Relaxed structures from a DFT study of the reaction MoCp(CO)2* → Mo(CO)2* + (Cp)* on Mo(110) precovered with 11.4 O per nm²

They can include metastable forms and reference structures, such as a clean host or a free molecule. Learned potentials proposed many of the starting structures, and made any amorphous part.

A slab (Mo100O20), relaxed in rev-vdW-DF2 with the first 50 atoms held:
120
Lattice="13.6343 0 0 -4.5448 12.8545 0 0 0 25" pbc="T T F"
Mo 0 0 6
Mo 2.727 0 6
Mo 5.454 0 6
Mo 8.181 0 6
Mo 10.907 0 6
Mo -0.909 2.571 6
Mo 1.818 2.571 6
Mo 4.545 2.571 6
Mo 7.272 2.571 6
Mo 9.998 2.571 6
Mo -1.818 5.142 6
Mo 0.909 5.142 6
Mo 3.636 5.142 6
Mo 6.363 5.142 6
Mo 9.089 5.142 6
Mo -2.727 7.713 6
Mo 0 7.713 6
Mo 2.727 7.713 6
Mo 5.454 7.713 6
Mo 8.181 7.713 6
Mo -3.636 10.284 6
Mo -0.909 10.284 6
Mo 1.818 10.284 6
Mo 4.545 10.284 6
Mo 7.272 10.284 6
Mo 0.909 1.286 8.226
Mo 3.636 1.286 8.226
Mo 6.363 1.286 8.226
Mo 9.089 1.286 8.226
Mo 11.816 1.286 8.226
Mo 0 3.856 8.226
Mo 2.727 3.856 8.226
Mo 5.454 3.856 8.226
Mo 8.181 3.856 8.226
Mo 10.907 3.856 8.226
Mo -0.909 6.427 8.226
Mo 1.818 6.427 8.226
Mo 4.545 6.427 8.226
Mo 7.272 6.427 8.226
Mo 9.999 6.427 8.226
Mo -1.818 8.998 8.226
Mo 0.909 8.998 8.226
Mo 3.636 8.998 8.226
Mo 6.363 8.998 8.226
Mo 9.089 8.998 8.226
Mo -2.727 11.569 8.226
Mo 0 11.569 8.226
Mo 2.727 11.569 8.226
Mo 5.454 11.569 8.226
Mo 8.181 11.569 8.226
Mo 4.526 2.551 10.447
Mo 7.268 2.561 10.424
Mo 0.932 5.126 10.44
Mo 6.377 5.105 10.429
Mo 11.815 5.124 10.449
Mo -2.698 7.703 10.43
Mo 8.228 7.716 10.441
Mo -3.614 10.295 10.441
Mo 0.004 0.008 10.469
Mo -0.892 2.57 10.463
Mo 1.814 2.567 10.467
Mo 10.004 2.581 10.465
Mo 3.674 5.109 10.473
Mo 9.076 5.149 10.471
Mo 0.021 7.682 10.457
Mo 2.781 7.67 10.492
Mo 5.506 7.676 10.484
Mo 4.599 10.246 10.49
Mo -0.889 10.273 10.47
Mo 1.854 10.259 10.468
Mo 7.309 10.27 10.477
Mo 0.917 12.838 10.468
Mo 3.664 12.849 10.476
Mo 6.379 12.848 10.466
Mo -1.821 12.853 10.463
Mo 6.348 1.175 12.643
Mo 10.873 3.858 12.628
Mo 1.962 6.398 12.638
Mo 7.407 6.438 12.63
Mo -0.812 6.472 12.643
Mo -1.692 9.008 12.648
Mo 0.916 1.237 12.711
Mo 3.64 1.204 12.703
Mo 9.019 1.238 12.666
Mo 11.756 1.247 12.712
Mo 5.45 3.635 12.676
Mo 2.699 3.827 12.74
Mo 8.122 3.759 12.668
Mo -0.027 3.898 12.66
Mo 4.758 6.315 12.727
Mo 10.136 6.472 12.671
Mo 3.809 8.892 12.742
Mo 1.06 8.972 12.701
Mo 9.299 9.014 12.676
Mo 2.81 11.445 12.71
Mo 0.082 11.507 12.725
Mo 5.545 11.487 12.717
Mo 8.266 11.536 12.711
Mo -2.644 11.551 12.708
Mo 6.524 8.934 12.766
O 9.537 4.808 13.74
O 6.521 5.009 13.733
O 12.152 2.976 13.801
O 3.254 5.46 13.847
O 8.635 7.475 13.82
O -0.395 8.017 13.846
O 2.231 0.322 13.916
O 4.993 0.303 13.882
O 7.66 0.295 13.852
O 10.331 0.319 13.864
O 13.106 0.335 13.882
O 1.253 2.947 13.86
O 4.08 2.852 13.887
O 5.163 7.941 13.914
O 2.357 7.995 13.866
O 4.131 10.546 13.901
O 6.877 10.543 13.903
O -1.338 10.573 13.883
O 1.4 10.581 13.921
O 9.6 10.571 13.896
